DFT results

Crystal  Theory  Remark  Result
*CHCHCH2O + *O → *CCHCH2O + *OH on Co(0001)  harmonic transition-state theory on r2SCAN+rVV10//rev-vdW-DF2  the same calculation in rev-vdW-DF2 missed its lab check on barriers  log10 of the forward reaction rate per site in s⁻¹ at unit coverages and 200 °C 4.4; log10 of the forward reaction rate per site in s⁻¹ at unit coverages and 300 °C 6.0; log10 of the forward reaction rate per site in s⁻¹ at unit coverages and 400 °C 7.1; log10(k_rev/s⁻¹) at 300 °C, per site at unit coverages 3.6
the reaction SiHOC(CH3)(CHC(CH3)(O))* → SiOC(CH3)(CHC(CH3)(O))* + H* on Si-terminated NiSi2(111)  harmonic transition-state theory on r2SCAN+rVV10//rev-vdW-DF2  the same calculation in rev-vdW-DF2 missed its lab check on barriers  log10(kf/s⁻¹) at 200 °C 5.2; log10(kf/s⁻¹) at 300 °C 6.7; log10(kf/s⁻¹) at 400 °C 7.7; log10(k_rev/s⁻¹) at 300 °C, per site at unit coverages 8.1